First-principles data

formula  system  method  remark  result
gaseous Ta(NMe2)5  name: pentakis(dimethylamido)tantalum (PDMAT)  binary-encounter-Bethe (BEB) theory on G0W0 levels//ωB97X-D3(BJ)  not checked against measurements  σ_ion (total, electron impact, 8 eV) 0.279 Å²; σ_ion (total, electron impact, 10 eV) 2.01 Å²; σ_ion (total, electron impact, 12 eV) 4.20 Å²; σ_ion (total, electron impact, 15 eV) 9.37 Å²; σ_ion (total, electron impact, 20 eV) 20.6 Å²; σ_ion (total, electron impact, 30 eV) 36.5 Å²
gaseous RuBr(CO)4  name: bromotetracarbonylruthenium  binary-encounter-Bethe (BEB) theory on G0W0 levels//ωB97X-D3(BJ)  not checked against measurements  σ_ion (total, electron impact, 8 eV) 0.0186 Å²; σ_ion (total, electron impact, 10 eV) 0.423 Å²; σ_ion (total, electron impact, 12 eV) 1.67 Å²; σ_ion (total, electron impact, 15 eV) 3.81 Å²; σ_ion (total, electron impact, 20 eV) 7.69 Å²; σ_ion (total, electron impact, 30 eV) 14.3 Å²
gaseous TiCl(NH2)2  name: diamidochlorotitanium  binary-encounter-Bethe (BEB) theory on Hartree-Fock orbitals with an ωB97M-V threshold  not checked against measurements  σ_ion (total, electron impact, 8 eV) 0.0262 Å²; σ_ion (total, electron impact, 10 eV) 0.160 Å²; σ_ion (total, electron impact, 12 eV) 0.468 Å²
gaseous Ir(CO)(PMe3)  name: carbonyl(trimethylphosphine)iridium  binary-encounter-Bethe (BEB) theory on G0W0 levels//ωB97X-D3(BJ)  not checked against measurements  σ_ion (total, electron impact, 8 eV) 0.279 Å²; σ_ion (total, electron impact, 10 eV) 1.82 Å²; σ_ion (total, electron impact, 12 eV) 3.54 Å²; σ_ion (total, electron impact, 15 eV) 6.23 Å²; σ_ion (total, electron impact, 20 eV) 11.7 Å²; σ_ion (total, electron impact, 30 eV) 19.0 Å²